Compound & Symmetry & Functional & Calculated energy band gap [eV] \\
\hline
Li$_6$H$_4$O & No. 63 & hybrid DFT (HSE06) & 4.80 \\